Simulation summary

GeSi₂N₄ in I4̄2d, #122, Hᵢ× center, 28-atom supercell, referenced to the pure elements by r2SCAN (remark: doubtful: it includes the strain energy of another functional's geometry) → defect formation energy 2.55 eV
W₃MoSi₈ in Cmmm, #65, (0 1 0)-oriented surface, 11.8 Å thick layer by PBE → work function 4.47 eV
ε-MoO₃, V_O× center (site 2 of 3), calculated in a cell of 32 atoms by r²SCAN+rVV10 → largest shift of a host atom 0.176 Å
Cd4S3Se in P3m1, Au substituting for Cd (site 4 of 4), 25% Au by PW91 (remark: doubtful) → net spin moment of the cell 0.093 μB, largest spin moment on one atom 0.033 μB
KLaTi₂O₆ in Fm3̄m, #225 by SevenNet-l3i5 (machine-learned potential) → longitudinal speed of sound in a polycrystal 7.710 km/s, transverse speed of sound in a polycrystal 4.374 km/s, elastic Debye temperature 629.6 K
Li₁₆Nb₂N₈O in R3̄, #148, Fᵢ× center, calculated in a cell of 27 atoms by PBE → largest shift of a host atom 0.173 Å
Mg₂SSe in P4̄m2, #115, I_Se center, substituted fraction x = 1/8 by PBE (remark: doubtful: it includes the strain energy of another functional's geometry) → substitution energy 2.08 eV
double perovskite Ba₂ZnMoO₆, V_Mo× center, calculated in a cell of 40 atoms by r2SCAN → mean outward shift of the defect site's first shell of neighbours 0.272 Å, largest shift of a host atom 0.272 Å
TiIrO4 in Pmmm, P substituting for O (next to 1 Ir and 2 Ti), 1 in 16 by SevenNet-l3i5 (machine-learned potential) → substitution energy 5.06 eV
SiC in P6₃/mmc, #194, (101̄0)-oriented surface, 7.4 Å thick layer by PBE+rVV10L → density of states within about 0.2 eV of the Fermi level 0.417 states/eV per atom
CoNiB₂ in Amm2, #38 by TPSS (remark: doubtful: the average over energy may be far from the value at the Fermi level itself, and can even change the other way) → density of states within about 0.4 eV of the Fermi level 0.465 states/eV per atom
pilsenite (Bi₄Te₃), (112̄0)-oriented surface, 11.1 Å thick layer by PBE → mean distance to the nearest neighbour 3.028 Å, distance between the film's outermost nuclei 8.971 Å, shortest distance between two atoms 2.934 Å
Ge2SnSi3N8 in C2 by PBEsol → mean electron mass 0.31 m_e
Ti₂Pd₃ in Cmcm, #63, (0 0 1)-oriented surface, 4.6 Å thick layer by PBE → surface energy 1.46 J/m2
AgP₂BiSe₆ in R3̄, #148, ultrathin sheet, 1-layer-thick film by PBE0@PBE (remark: doubtful) → electron affinity 3.54 eV
Zn2CdHg3Te6 in Cm, (010) surface, 6.7 Å film by LDA → ionization energy 5.46 eV